First-principles data

1. Bi(C6H5N3)(H2O)8³⁺ (aq), tricapped trigonal prismatic, singlet, ligand bound by 1 ring N, protonated at ring N; ligand, in any protonation state: benzotriazole: B3LYP-D4/C-PCM with no outer waters harmonic frequency of the highest-energy normal mode 3828 1/cm
2. aqueous species Fe(C2H4O7P2)(H2O)4²⁻, octahedral, quintet, ligand bound by 2 phosphoryl O, protonated at alcohol O; ligand, in any protonation state: 1-hydroxyethane-1,1-diphosphonate: B3LYP-D4/C-PCM with no outer waters harmonic frequency of the highest-energy normal mode 3837 1/cm
3. [Ga(C5H7O2)(OH)(H2O)3]+ in water, octahedral, singlet, ligand bound by 2 carbonyl O; ligand, in any protonation state: acetylacetonate: B3LYP-D4/C-PCM with no outer waters harmonic frequency of the highest-energy normal mode 3818 1/cm
4. aqueous species FeF3(OH)²⁻, distorted tetrahedral, quintet: B3LYP-D4/C-PCM with no outer waters harmonic frequency of the highest-energy normal mode 3817 1/cm